First-principles data

Formula  Symmetry  System  Method  Result
HfTi3  P6/mmm  -  DFT-r2SCAN  magnetic moment 0.0 μB/atom
CuLuO<sub>2</sub>  Pnma  -  an optimally tuned hybrid (PBE-based, with a spin-orbit correction)  calculated difference between the minimum direct gap and the fundamental gap with the optimally tuned hybrid functional 0.02 eV
Cs3CuZnTe2I2  I-4m2  -  DFT-r2SCAN  density 5.05 g/cm³; energy relative to the most stable decomposition products 23 meV/atom; atomization energy per atom 2.76 eV/atom
WRe2C2  P63/mmc  (20-23) surface  DFT-r2SCAN  specific surface energy 3.8 J/m2
In<sub>11</sub>S<sub>16</sub>  P-4m2  -  anisotropic Eliashberg theory in r2SCAN  anisotropic Eliashberg T<sub>c</sub> (r2SCAN) 1.5 K
AsRb<sub>2</sub>Te<sub>2</sub>  C2/m  -  DFT-r2SCAN  density 3.92 g/cm³; energy relative to the most stable decomposition products 51 meV/atom; atomization energy per atom 2.58 eV/atom
O<sub>9</sub>Te<sub>3</sub>Tl<sub>4</sub>  R3  -  DFT-HSE06  atomic volume 21 Å³ per atom
InZn<sub>2</sub>(0001) slab  P6<sub>3</sub>/mmc  -  DFT-r2SCAN  work function φ 4.2 eV
C<sub>10</sub>GeSi<sub>9</sub>  Pmm2  -  DFT-r2SCAN  E<sub>form</sub> -0.2 eV/atom
AgB<sub>2</sub>LaNa<sub>2</sub>O<sub>6</sub>  P2<sub>1</sub>/c  -  DFT-HSE06  calculated band gap E<sub>g</sub> 4.6 eV
Ga<sub>5</sub>Sb<sub>2</sub>  R-3m  -  r2SCAN, from the Fermi surface  average plasma frequency (r2SCAN) 7.07 eV
Lu<sub>3</sub>Al<sub>5</sub>O<sub>12</sub> (lutetium aluminum garnet)  Ia-3d  -  DFT-r2SCAN  magnetic moment 0.0 μB/atom